DFT results

Compound & Case & Theory & Remark & Transition level above valence band of 4H-SiC (+1/0) [eV] & Transition level above valence band of 4H-SiC (0/-1) [eV] \\
\hline
near-interface P_Si in SiO$_{2}$/4H-SiC (polar faces) & depth 3.2 Å in the 4H-SiC, SiO$_{2}$ on Si-face (0001), interface 1 & hybrid DFT (HSE06) & one site in one model; one charge is only metastable; this method missed its lab check & 3.40 & 3.44 \\